Computed values

crystal & system & functional & F-Si bond distance at the defect site [angstrom] & d(O–O) at the defect [angstrom] \\
\hline
α-quartz silica & vacancy–F defect pair (V_Si–F_O), defect charge -1, C1 point symmetry & PBEsol at r²SCAN's lattice & 1.579 & 1.469 \\